Calculated properties

When the gas-phase protolysis TiCpCl2F + HF → TiCpClF2 + HCl is calculated with ωB97X-D3(BJ), the Ti-F distance (new bond in the first product) is 1.77 Å, the Ti-F Mayer bond order (new bond in the first product) is 0.97, the Hirshfeld charge on the Ti in the first product is 0.51 e, the H-Cl distance (new bond in the second product) is 1.28 Å and the H-Cl Mayer bond order (new bond in the second product) is 0.99.